We ran r²SCAN+rVV10 on r²SCAN geometries on an extra Mo atom in amorphous Si4O5N2 (charge +3, Fermi level at mid-gap, mean over cells' lowest sites) (remark: not checked against measurements; a learned potential made the glass) and found that its heat of solution relative to bulk Mo is 6.88 eV and its solution energy referenced to the isolated Mo atom is 0.89 eV.

When the loss of iodine from SiI3OCH(CH2N(CH3)2)(CH3)* to form SiI2OCH(CH2N(CH3)2)(CH3)* and I* on the Si-terminated (111) facet of NiSi2 is calculated with harmonic transition-state theory on rev-vdW-DF2 (remark: this method missed its lab check on barriers), the log10 of the forward rate coefficient in s⁻¹ at 200 °C is 10.9, the log10 of the forward rate coefficient in s⁻¹ at 300 °C is 11.3, the log10 of the forward rate coefficient in s⁻¹ at 400 °C is 11.6, the log₁₀(k_−1/s⁻¹), reverse step, per site with θ = 1 for each reacting adsorbate, T = 300 °C is 0.6 and the log10 of the reaction probability per gas-surface collision at 300 °C is 0.0.

We ran RPBE ΔSCF on r²SCAN+rVV10 geometries on an O atom (in CO; bonded to C, and to Ta of the surface) of reacted CO (turned into CNO (with N from the slab, on Ta)) on clean c-TaN(100) with a distorted structure (coverage 0.65 × 10¹⁴ cm⁻²) (remark: not checked against measurements; the thin slab distorts; the surface is metastable, as it has a lower form; includes a rearrangement of the slab; the slab is probably too thin, so it may be 0.4 eV off; other products may be lower) and found that its O 1s XPS chemical shift referenced to O bonded to C in the free CO molecule after addition of the adsorbate-free surface's work function is -5.88 eV.

When a Ga atom (bonded to 4 O; 3.32 Å from the defect) at interstitial H (charge +1; as a hydroxyl; nearest metals Zn at 2.3 Å, In at 2.7 Å, In at 2.7 Å, In at 2.8 Å and Zn at 3.0 Å) in amorphous InGaZnO4 (cooled at 3 K/ps) is calculated with DFT-r2SCAN (remark: not checked against measurements; a learned potential made the glass; without the cell's charged background, about 0.2 eV higher per unit of positive charge; with the core hole its sign may differ), the initial-state Ga 1s binding energy relative to the average for gallium in the defect-free film is 0.42 eV and the Ga 1s binding energy shift in the initial-state approximation, relative to the same atom without the defect is 0.01 eV.

When the reaction GaCl(g) → GaCl* (adsorption of a growth species) on H-covered GaP(001)-2×2 (one H on each dimer, 1.18 nm² cell) is calculated with r²SCAN+rVV10 (remark: its k-points omit Γ, so the gap may be too wide), the highest occupied level of the slab (before adsorption, relative to vacuum) is -5.05 eV, the lowest unoccupied level of the slab (before adsorption, relative to vacuum) is -3.16 eV, the highest occupied level of the slab (with the molecule adsorbed, relative to vacuum) is -5.16 eV and the lowest unoccupied level of the slab (with the molecule adsorbed, relative to vacuum) is -3.30 eV.

We ran CCSD(T)//ωB97X-D3(BJ) on the gas-phase dissociative electron attachment e⁻ + GaMeI2 → GaI2⁻ + CH3 (remark: not checked against measurements) and found that its thermochemical threshold at 0 K is -0.18 eV.

We ran DFT-HSE06 on Sc on In's site in zinc-blende InP in F-43m (neutral) and found that its diagonal element of the isotropic on-site force-constant matrix of Sc is 9.8 eV/Å².

We ran rev-vdW-DF2//r²SCAN+rVV10 on the reaction 1/2 H2(g) → H(surface) on initially bare NiSi(010), in the setting Pnma, whose b is the shortest axis, after adsorbing 10.6 H per nm² (1.13 nm² cell) (remark: not checked against measurements; a rebuilt layer, which a real surface needn't reach; the starting surface has a lower form) and found that its average reaction energy from zero to this coverage is -0.34 eV and its mean energy change of the reaction on going from 7.1 nm⁻² to this coverage is -0.19 eV.

When a Ga atom (bonded to 4 O; 3.60 Å from the defect) at interstitial H (charge -1; as H on metal; nearest metals In at 1.7 Å, In at 2.0 Å, Ga at 3.2 Å, Ga at 3.5 Å and In at 3.5 Å) in amorphous In-Ga mixed oxide with a molar In-to-Ga ratio of 1:1 is calculated with DFT-r2SCAN (remark: such values missed their lab check; a learned potential made the glass; usually not the lowest form at this charge; includes a lasting rearrangement of the glass), the ⁷¹Ga quadrupolar coupling constant C_Q is 20.2 MHz and the η (EFG) is 0.36.

We ran detailed balance with unit sticking on optB88-vdW//rev-vdW-DF2 on SiBrI3 adsorbed on Si-terminated TiSi2(111) (Strukturbericht C54) (remark: the same calculation in rev-vdW-DF2 missed its lab check on binding energies) and found that its log10 k_des (s⁻¹) at 200 °C is 9.1, its log10 k_des (s⁻¹) at 300 °C is 10.5 and its log10 k_des (s⁻¹) at 400 °C is 11.4.

We ran ωB97M-V//ωB97X-D3(BJ) on the gas-phase dissociative electron attachment e⁻ + AcOH → CH3CO + OH⁻ (parent molecule: acetic acid) (remark: not checked against measurements) and found that its thermochemical threshold at 0 K is 2.95 eV.

When bis(ethylbenzene)molybdenum adsorbed on hydroxylated monoclinic ZrO2(-111) with 4.5 bridging OH nm⁻² (surface cell area 1.33 nm², p = 10 Pa) is calculated with transition-state theory on rev-vdW-DF2//r²SCAN+rVV10 (remark: not checked against measurements), the log10 of the fractional coverage of physisorbed or chemisorbed intact molecules in equilibrium with the gas at 250 °C, not counting reactions is -6.8.

We ran r²SCAN+rVV10 on aniline adsorbed on fluorinated β-Ga2O3(010), with 2.9 terminal F and 8.7 bridging F per nm² (intact molecule, surface coverage 0.73 nm^-2) (remark: the surface is metastable, as it has a lower form; a bond of the surface opens) and found that its closest bonding distance of adsorbate N to surface Ga is 1.97 Å, its minimum H-bond length, adsorbate N-H···F (H···acceptor distance) is 1.70 Å, its largest-magnitude change in C-N bond length on adsorption (signed) is 0.074 Å, its largest-magnitude change in N-H bond length on adsorption (signed) is 0.031 Å and its maximum change in C–C bond length upon adsorption is -0.012 Å.

We ran transition-state theory on PBE0-D3(BJ) on the gas-phase reaction SeHF → Se + HF (remark: not checked against measurements; the products need a change of spin) and found that its log10 of the HPL rate constant k∞ in s⁻¹ at 200 °C is -8.7, its log10 of the HPL rate constant k∞ in s⁻¹ at 300 °C is -4.8 and its log10 of the HPL rate constant k∞ in s⁻¹ at 400 °C is -2.1.

When La,Nb co-doped antipolar orthorhombic Pbca ZrO2 with 3.12% La and 3.12% Nb on the cation sites (fully relaxed, single Zr30LaNbO64 SQS) is calculated with DFT-PBEsol (remark: not checked against measurements), the relative energy with respect to the ferroelectric Pca2_1 phase is -11.5 meV per formula unit.

We ran transition-state theory on r²SCAN+rVV10 (no better than guessing on published processes) on the initial uptake of bis(ethylcyclopentadienyl)ruthenium after the inhibitor trimethoxy(propyl)silane (100 Pa; a full layer wherever it stays) on bare TiN(100) versus amorphous Si3N4 with 4.3 NH2 and 4.3 NH per nm² (precursor at 10 Pa) (remark: this method missed its lab check on sticking probabilities; first steps on ideal surfaces, not a film's selectivity; one patch of a glass that a learned potential made; the limits are for a further step that takes 1 s or no time; the slab has a lower form; this approach missed its lab check on selectivity) and found that its lower bound on log₁₀(r_TiN(100)/r_Si3N4) at 250 °C is 13.5, its lower bound on log₁₀(r_TiN(100)/r_Si3N4) at 350 °C is 11.4, its upper-bound log10 uptake-rate ratio TiN(100)/Si3N4 at 250 °C is 17.7 and its upper-bound log10 uptake-rate ratio TiN(100)/Si3N4 at 350 °C is 15.0.